Computed values

compound, space group, case, method, remark, result
Al4CuLa2Rh3, P-4m2, "Rh-site Ag (4-fold site), 1-in-12 replacement", r2SCAN meta-GGA, -, density of states within about 0.4 eV of the Fermi energy 0.689 states/eV per atom
Sn5Te6, C2/m, "Sn-site Sb (site 1 of 3), 1-in-15 replacement", r2SCAN+rVV10, -, density of states within about 0.4 eV of the Fermi energy 0.405 states/eV per atom
LaAgZn2, Pnma, -, SOGGA, -, density of states within about 0.4 eV of the Fermi energy 0.704 states/eV per atom
FeHfNiSi2, I-4m2, "Si-site Sb, 1-in-10 replacement", SG4, -, density of states within about 0.4 eV of the Fermi energy 0.654 states/eV per atom
Lu6Al2N, Fm-3m, -, r2SCAN+SOC, -, density of states within about 0.4 eV of the Fermi energy 0.722 states/eV per atom
V2AlN, P63/mmc, "neutral Al vacancy, 32-atom cell", r2SCAN meta-GGA, -, density of states within about 0.4 eV of the Fermi energy 0.662 states/eV per atom
Hf4Zr3N8, C2/m, -, r2SCAN+SOC, -, density of states within about 0.4 eV of the Fermi energy 0.196 states/eV per atom
In2MnO6Sn, R-3, -, BEEF-vdW, not the ground state, density of states within about 0.4 eV of the Fermi energy 0.155 states/eV per atom; degree of spin polarisation around E_F 95.82 %; largest on-site spin moment 4.481 μ_B
O4TiV, Pmc2_1, -, GGA-PBEsol, -, density of states within about 0.4 eV of the Fermi energy 0.244 states/eV per atom; degree of spin polarisation around E_F 67.28 %; largest on-site spin moment 0.776 μ_B
In2Pt, Fm-3m, "Pt-site Mo, 1-in-8 replacement", HSE06 hybrid DFT, doubtful, density of states within about 0.4 eV of the Fermi energy 0.336 states/eV per atom
Ge4PtSr2Zn3, P-4m2, "neutral Ge on the Zn site (5-fold site), 30-atom supercell", r2SCAN meta-GGA, -, density of states within about 0.4 eV of the Fermi energy 0.289 states/eV per atom
IrLa6Te2, P31m, "Te-site Se, 1-in-6 replacement", r2SCAN meta-GGA, -, density of states within about 0.4 eV of the Fermi energy 0.976 states/eV per atom